Simulation summary

According to r²SCAN, B2Co5Mg2Ti (P4/mbm, no. 127) has an E_f of -0.18 eV atom⁻¹.

According to r²SCAN, Ca4Ti4GeSi3O20 (P1) has an E_f of -3.21 eV atom⁻¹.

At the r²SCAN level, O12Pb3Yb4 (P-1, no. 2) shows an E_f of -2.32 eV atom⁻¹.

According to r²SCAN, MgMnSn (P4/nmm, no. 129) has an E_f of -0.17 eV atom⁻¹.

At the r²SCAN level, Fe3Ni3Pt2 (Pmmm, no. 47) shows an E_f of -0.24 eV atom⁻¹.

According to r²SCAN, Ti4C2SbSe (P-6m2) has an E_f of -0.99 eV atom⁻¹.

At the r²SCAN+rVV10 level, Nd2Sb (I4/mmm) shows an E_f of -1.04 eV atom⁻¹.

According to r²SCAN+rVV10, Bi3Sr (C2/m, no. 12) has an E_f of -0.51 eV atom⁻¹.